Computed values

At the r2SCAN level, Sn₃Ga₂Sr₃ (No. 63) shows a mean interband ε″ (800–2500 nm) of 25.
At the r2SCAN level, NiBaSi₂ (No. 166) shows a mean interband ε″ (800–2500 nm) of 15.
According to r2SCAN, pentaniobium trisilicide (Nb₅Si₃) (No. 140) has a mean interband ε″ (800–2500 nm) of 40.
According to r2SCAN, InY₃C₃ (No. 51) has a mean interband ε″ (800–2500 nm) of 18.